When the CH3CH(CH3)NCHCNC(CH3)CH3 adsorbate on the Co/Si-terminated CoSi2(110) facet is calculated with rev-vdW-DF2 (remark: this method missed its lab check), the formation energy (against CH4(g), NH3(g) and H2(g)) is 6.34 eV.

We ran HISS on O_i close to the Si(111)–SiO2 boundary (2.5 Å into the Si from interface 2, bonded to 2 Si at charge 0, Fermi level at the VBM of Si, against O2 molecules) (remark: one site in one model; not checked against measurements) and found that its formation energy (charge 0) is -3.06 eV.

When CH2OH* on Al/Cu-terminated η2-CuAl(001), Miller indices in the b < c < a setting is calculated with optB88-vdW//rev-vdW-DF2 (remark: the same calculation in rev-vdW-DF2 missed its lab check), the formation energy (against CH4(g), H2O(g) and H2(g)) is 0.22 eV.

We ran HISS on an O vacancy near the interface of amorphous Al2O3 on monolayer WSe2 (a-Al2O3, distance to interface 1: 4.1 Å, site coordination: 4 Al, E_F = E_VBM(ML WSe2), reference: O2 molecule) (remark: one site in one model; not checked against measurements) and found that its formation energy (charge +1) is 5.15 eV and its formation energy (charge 0) is 7.07 eV.